r2SCAN predicts that mullite-type Al8O18B4 has a ⟨q_Bader⟩(Al) of 2.59 e, a ⟨q_Bader⟩(B) of 2.43 e and a ⟨q_Bader⟩(O) of -1.69 e.
r2SCAN gives tetragonal Cu3La2Ca (P4/mmm, no. 123) a maximum ρλ over the transport axes of 17.9 ×10⁻¹⁶ Ω m².
r2SCAN gives monoclinic Cr3Ca8N8 (C2/m, no. 12) a spin polarization of the density of states at the Fermi level of -99 %.
r2SCAN predicts that monoclinic YTaP2O12S (Cc, no. 9) has a principal EFG component Vzz at the Y site of 10.7 ×10²¹ V/m², an Y quadrupolar asymmetry parameter ηQ of 0.38, a principal EFG component Vzz at the Ta site of -21.8 ×10²¹ V/m², a Ta quadrupolar asymmetry parameter ηQ of 0.48, a magnitude of e²qQ/h at the Ta site of 1668 MHz and a maximum tantalum nuclear quadrupole resonance (NQR) frequency of 349 MHz.
r2SCAN predicts that trigonal SnZn6Ca2 (P-3m1, no. 164) has an interband ε2 averaged over 800–2500 nm of 59.
In the lab, SrSe (Fm-3m) shows a bulk modulus of 45 GPa. r²SCAN+rVV10 predicts that rock salt SrSe has a band gap pressure coefficient of -44.7 meV/GPa, a calculated band gap volume deformation potential of 2.09 eV, a calculated change in the smallest direct energy gap per unit volumetric strain of 1.78 eV and a bulk modulus of 46.7 GPa.
r2SCAN gives Nb2MoB2 (P4/mbm) an unscreened plasma energy of the conduction electrons of 3.56 eV, a minimum unscreened ħω_p over polarizations of 3.24 eV, an energy of the lowest plasmon mode of 22.81 eV, an opaque-surface solar absorptance α_sol of 42 %, a visible transmittance T_vis at a film thickness of 10 nm of 18 % and a width of the hyperbolic frequency range of 0.00 eV.
r²SCAN+rVV10 predicts that monoclinic LaSr2BaSe4 (P2/m, no. 10) has an ε2^inter(0.5 eV) of 0.25, an ε2^inter(0.75 eV) of 1.5, an ε2^inter(1 eV) of 0.73, an ε2^inter(1.25 eV) of 1.2, an ε2^inter(1.5 eV) of 1.2 and an ε2^inter(2 eV) of 0.47.
r2SCAN predicts that Mn3FeCo4 (P4/mmm) has a site-resolved magnetic moment (Fe) of 2.96 Bohr magnetons.
r2SCAN predicts that cubic GaFe4Hf (F-43m, no. 216) has a principal EFG component Vzz at the Hf site of 0.00 ×10²¹ V/m², a principal EFG component Vzz at the Fe site of -8.24 ×10²¹ V/m², a Fe quadrupolar asymmetry parameter ηQ of 0.00 and a principal EFG component Vzz at the Ga site of 0.00 ×10²¹ V/m².
r2SCAN gives tetragonal Hf5N4 (I4/m, no. 87) a Hf 5d partial density of states at the Fermi level per eV per Hf atom of 0.63 and a N 2p partial density of states at the Fermi level per eV per N atom of 0.12.
r2SCAN predicts that hexagonal AlInTi6 (P-6m2, no. 187) has an ωp of 1.60 eV, a vF,rms of 2.02 ×10⁵ m/s, a λ × ρ0 of 42.6 ×10⁻¹⁶ Ω m², a minimum plasma frequency of 1.52 eV, a largest principal value of ωp of 1.76 eV and a resistivity scaling figure of merit ρλ for the best axis of 36.2 ×10⁻¹⁶ Ω m².